formula; functional; remark; result
Fm-3m Al(110) on P42/n Ag4SiO4(110), fit 3; r2SCAN+rVV10; this method failed a lab check: work of separation; work of separation per unit area 2.58 J/m²
3C-Ag(111) grown on rhombohedral AlF3(01-12); r2SCAN+rVV10; this method failed a lab check: work of separation; work of separation per unit area 0.358 J/m²
R-3m Th3N4(01-15) on R-3 ZnSnF6(11-20); r2SCAN+rVV10 with HSE06 band edges; -; "VBM of Th3N4 relative to ZnSnF6 5.75 eV; CBM of Th3N4 relative to ZnSnF6 1.66 eV"
rhombohedral La4Ti3O12(0001)/rhombohedral Te4O9(0001) heterojunction; r2SCAN+rVV10 with HSE06 band edges; -; "VBM of La4Ti3O12 relative to Te4O9 0.796 eV; CBM of La4Ti3O12 relative to Te4O9 1.67 eV"
cubic Rb2TeCl6(110) grown on hexagonal CdS(11-20); r2SCAN+rVV10; -; "work of separation per unit area 0.156 J/m²; shortest interatomic distance across the interface 2.60 angstrom; interface dipole barrier -0.967 eV"
hexagonal V2AlC(0001) grown on t-ZrO2(001); r2SCAN+rVV10; -; "shortest interatomic distance across the interface 1.98 angstrom; interface dipole barrier 0.853 eV"
orthorhombic Sr2Ta2O7(010)/tetragonal Cu2ZnGeSe4(101) heterojunction; r2SCAN+rVV10 with HSE06 band edges; -; "VBM of Sr2Ta2O7 relative to Cu2ZnGeSe4 -2.50 eV; CBM of Sr2Ta2O7 relative to Cu2ZnGeSe4 1.06 eV"
body-centered cubic Ra(100) grown on hexagonal Mg(10-10); r2SCAN+rVV10; -; "work of separation per unit area 0.951 J/m²; shortest interatomic distance across the interface 3.57 angstrom; ΔΦ (Ra relative to Mg) -1.22 eV"